Simulation summary

compound & symmetry & system & method & remark & result \\
\hline
BaFe2P2I2 & C2/m & on the lattice of BaFe2P2Br2 & GGA-PBEsol & - & avg. NN distance rNN 2.385 Å; mean I-site bond distance (CN = 2) 2.486 Å \\
Cr2WMoN4 & P3m1 & +2.4% biaxial strain in the (0001) plane, other dimensions held & GGA-PBE & - & avg. NN distance rNN 2.116 Å; minimum first-shell distance around N 2.068 Å; maximum first-shell bond length around nitrogen 2.233 Å \\
In4TeSe2S & Fmm2 & -3% biaxial strain in the (001) plane, other dimensions held & r²SCAN & - & avg. NN distance rNN 2.762 Å; minimum first-shell distance around In 2.483 Å; maximum first-shell bond length around indium 3.487 Å \\
C14 TiZn₂ & - & +3% (0001) biaxial strain, out-of-plane dimension fixed & GGA-PBEsol & - & avg. NN distance rNN 2.629 Å; minimum first-shell distance around Ti 2.920 Å; maximum first-shell bond length around titanium 3.155 Å \\
ordered Al₁.₇₅Ga₀.₂₅NP & Pm, no. 6 & [010], [001] shear strain component = +1.5% & GGA-PBEsol & - & avg. NN distance rNN 2.049 Å; minimum first-shell distance around N 1.923 Å; maximum first-shell bond length around nitrogen 2.138 Å \\
ordered In₀.₆Al₀.₄P₀.₄Sb₀.₆ & Imm2, no. 44 & lattice fixed to that of In₃Al₂As₂Sb₃ & GGA-PBE & - & avg. NN distance rNN 2.675 Å; mean P-site bond distance (CN = 4) 2.634 Å \\
InAl2BP4 & P3m1 & +1.5% uniaxial strain along [0001], other dimensions held & r²SCAN & - & avg. NN distance rNN 2.267 Å; minimum first-shell distance around Al 2.344 Å; maximum first-shell bond length around aluminum 2.408 Å \\
Ba2SiVS6 & P-3m1 & on the lattice of Ba2TiVS6 & GGA-PBEsol & - & avg. NN distance rNN 2.516 Å; mean Si-site bond distance (CN = 6) 2.304 Å \\
LaSi6 & P4/nbm & on the lattice of LaAl6 & GGA-PBEsol & - & avg. NN distance rNN 2.651 Å; mean distance between the Si site and its first-shell neighbors 2.638 Å \\
anatase-type ZrO₂ & - & - & GGA-PBEsol & doubtful & avg. NN distance rNN 2.060 Å; unit cell dimension a 3.990 Å; lattice parameter c 10.62 Å; mean Zr-site bond distance (CN = 6) 2.087 Å \\
ordered Sn₁.₅Ge₀.₅SiN₄ & Pm, no. 6 & +1.5% (100) biaxial strain, out-of-plane dimension fixed & r²SCAN & - & avg. NN distance rNN 1.852 Å; minimum first-shell distance around Ge 1.840 Å; maximum first-shell bond length around germanium 1.895 Å \\
ordered PdGe₀.₅Si₀.₅ & Cm, no. 8 & lattice fixed to that of Ni₂GeSi & LDA & - & avg. NN distance rNN 2.321 Å; mean Pd-site bond distance (CN = 10) 2.488 Å \\
C & Fd-3m & +2% biaxial strain in the (001) plane, other dimensions held & GGA-PBEsol & - & avg. NN distance rNN 1.561 Å; minimum first-shell distance around C 1.561 Å; maximum first-shell bond length around carbon 1.561 Å \\
Rb₂Ni₃S₄ & Fmmm, no. 69 & -2.25% strain along [010], no Poisson relaxation & GGA-PBEsol & - & avg. NN distance rNN 2.419 Å; minimum first-shell distance around S 2.170 Å; maximum first-shell bond length around sulfur 2.183 Å \\
KCrAs₂O₇ & C2, no. 5 & -4.5% (001) biaxial strain, out-of-plane dimension fixed & GGA-PBEsol & - & avg. NN distance rNN 1.799 Å; minimum first-shell distance around O 1.681 Å; maximum first-shell bond length around oxygen 1.777 Å \\
PtS₂ & - & 2D sheet, lattice fixed to that of PtSe₂ & GGA-PBE & - & avg. NN distance rNN 2.444 Å; vertical distance between the top and bottom atoms 2.277 Å; mean S-site bond distance (CN = 3) 2.444 Å \\